First-principles data

compound & case & method & remark & log10 of the fractional coverage of physisorbed or chemisorbed intact molecules in equilibrium with the gas at 250 °C, not counting reactions \\
\hline
amorphous SiO2 surface with an OH density of 4.1 nm⁻² & tetrakis(ethylmethylamido)hafnium adsorbed on a full inhibitor layer of butylphosphonic acid (bound by BuPO3H2 + OH* → PC4H10O3* + H2O; 3.4 per nm²), less one molecule per cell,, surface cell area 1.45 nm², p = 10 Pa & transition-state theory on r²SCAN+rVV10 & not checked against measurements; one patch of a glass that a learned potential made; the slab has a lower form; with estimated vibrations & -6.3 \\
a-Si3N4 slab terminated by NH2 (4.3 nm⁻²) and NH (4.3 nm⁻²) & trichloro(cyclopentadienyl)hafnium adsorbed on a full inhibitor layer of acetic acid (bound by AcOH + NH2* → C2H3O2* + NH3; 4.3 per nm²), less one molecule per cell,, surface cell area 1.16 nm², p = 10 Pa & transition-state theory on r²SCAN+rVV10 & not checked against measurements; one patch of a glass that a learned potential made; the slab has a lower form; with estimated vibrations & -1.4 \\